DFT-r2SCAN predicts that CaIr2O6 (P-31m) (remark: doubtful) has a volume per atom of 12.9 Å3/atom.
DFT-PBEsol predicts that Mg₄Pt₃AuAlGa (P1) has a volume per atom of 17.6 Å3/atom.
PET-OMAD-S (machine-learned potential) gives SnGe5C2 (Cmm2) a volume per atom of 17.9 Å3/atom.
DFT-PBEsol gives Hg₄Zn₂S₃Se₃ (P3m1) a volume per atom of 24.9 Å3/atom.
PET-MAD-S 1.6 (machine-learned potential) predicts that Au₄In₂Sn₃BiSb₂ (I4̄2m) has a volume per atom of 25.8 Å3/atom.
DFT-HSE06 gives Ir₂Ru (Immm) a volume per atom of 13.7 Å3/atom.
PBE0 gives Al5P2As2Sb (R3m) (at 1.5 GPa) a volume per atom of 22.6 Å3/atom.
rev-vdW-DF2 predicts that hafnium(IV) selenide (R3̄m) (at a pressure of 2 GPa) has a volume per atom of 24.2 Å3/atom.
DFT-r2SCAN gives HgGaSbTe (R3m) a volume per atom of 31.9 Å3/atom.
r2SCAN+rVV10 predicts that B₃N₂As (I4̄m2) (at a pressure of 7.5 GPa) has a volume per atom of 8.0 Å3/atom.
SevenNet-0 (machine-learned potential) gives Y2ScAlO6 (C2/m) a volume per atom of 11.6 Å3/atom.
DFT-r2SCAN gives BaLa₂Ru (R3m) a volume per atom of 39.1 Å3/atom.
DFT-r2SCAN predicts that SrMgAuGe₂ (I4̄m2) has a volume per atom of 21.7 Å3/atom.
DFT-PBEsol gives LaYCu₂O₂Te₂ (P4mm) a volume per atom of 18.8 Å3/atom.
PET-OMAD-S+D3(BJ) (machine-learned potential) predicts that Hf₂GeN₄ (I4̄2d) (uniaxial strain ε = -2.4% along [001]) has a volume per atom of 12.1 Å3/atom.
PET-OMat-S (machine-learned potential) predicts that TiTaSi (P4/nmm) has a volume per atom of 16.7 Å3/atom.